At the LAK on r2SCAN geometries level, an In atom (bonded to 6 O; to 5 O without the defect; 3.97 Å from the defect) at interstitial H (charge +1; as a hydroxyl; nearest metals In at 2.5 Å, In at 2.6 Å, In at 2.8 Å, Ga at 2.8 Å and In at 3.1 Å) in amorphous ternary oxide containing indium and gallium in a mole ratio of 2 to 1 (remark: such values missed their lab check, which had only other elements; a learned potential made the glass) shows a QCC C_Q for In-115 of 319 MHz.
At the DFT (r2SCAN) level, an In atom (bonded to 6 O; to 5 O without the defect; 3.88 Å from the defect) at interstitial H (charge -1; as H on metal; nearest metals In at 1.8 Å, In at 2.3 Å, Ga at 2.4 Å, Ga at 2.6 Å and Ga at 2.9 Å) in amorphous In-Ga oxide (In:Ga = 3:1) (remark: such values missed their lab check, which had only other elements; a learned potential made the glass; it may ionize in a larger cell; usually not the lowest form at this charge; the sign means little, as η is near 1) shows a QCC C_Q for In-115 of 190 MHz and a η$_{Q}$ of 0.94.
At the LAK on r2SCAN geometries level, an In atom (with a share of the trapped electrons; neighbours O at 2.13, 2.18 and 2.29 Å; nearest metal Zn at 2.63 Å; 2.85 Å from the defect) at interstitial H (charge -1; as a hydroxyl; nearest metals Ga at 2.3 Å, Zn at 2.4 Å, In at 2.7 Å, Zn at 2.8 Å and In at 2.9 Å) in amorphous 5:1:3 indium-gallium-zinc oxide (remark: such values missed their lab check, which had only other elements; a learned potential made the glass; it may ionize in a larger cell; metals trap two of the electrons, and in HSE06 such forms are almost never as stable as charge +1; includes a lasting rearrangement of the glass) shows a QCC C_Q for In-115 of 186 MHz and a η$_{Q}$ of 0.76.
According to r2SCAN with semicore states, an In atom (bonded to 4 O at 2.03 to 2.18 Å) in amorphous In-Ga-Zn oxide (In:Ga:Zn = 2:1:2) (defect-free, quenched sample 6) (remark: such values missed their lab check, which had only other elements; a learned potential made the glass) has a QCC C_Q for In-115 of 252 MHz.
According to HSE06 on r2SCAN geometries, an In atom (bonded to 5 O; 3.57 Å from the defect) at interstitial H (charge -1; as a hydroxyl; nearest metals Zn at 2.2 Å, Zn at 2.4 Å, Zn at 2.5 Å, In at 3.0 Å and In at 3.1 Å) in amorphous 3:2:1 indium-gallium-zinc oxide (remark: such values missed their lab check, which had only other elements; a learned potential made the glass; the structure isn't a minimum in HSE06; it may ionize in a larger cell; metals trap two of the electrons, and in HSE06 such forms are almost never as stable as charge +1) has a QCC C_Q for In-115 of -122 MHz.
At the HSE06 on r2SCAN geometries level, an In atom (neighbours O at 2.14, 2.15, 2.19, 2.20, 2.25 and 2.32 Å; nearest metal In at 3.27 Å; 2.37 Å from the defect) at interstitial H (charge +1; as a hydroxyl; nearest metals Zn at 2.3 Å, In at 2.4 Å, In at 2.4 Å, In at 2.6 Å and In at 3.7 Å) in amorphous In-Zn oxide (In:Zn = 5:1) (remark: such values missed their lab check, which had only other elements; a learned potential made the glass) shows a QCC C_Q for In-115 of 132 MHz and a η$_{Q}$ of 0.57.
At the DFT (r2SCAN) level, an In atom (bonded to 6 O; 3.93 Å from the defect) at an O vacancy (charge 0; the missing O was bonded to 3 Ga; nearest metals Ga at 1.5 Å, In at 2.2 Å, Ga at 2.8 Å, Ga at 2.9 Å and Ga at 3.4 Å) in amorphous In-Ga oxide (In:Ga = 1:2) (remark: such values missed their lab check, which had only other elements; a learned potential made the glass; the sign means little, as η is near 1) shows a QCC C_Q for In-115 of -141 MHz and a η$_{Q}$ of 0.91.
At the r2SCAN with semicore states level, an In atom (bonded to 6 O at 2.05 to 2.50 Å) in amorphous ternary oxide containing indium and zinc in a mole ratio of 2 to 1 (quenched sample no. 5, free of defects) (remark: such values missed their lab check, which had only other elements; a learned potential made the glass) shows a QCC C_Q for In-115 of 234 MHz.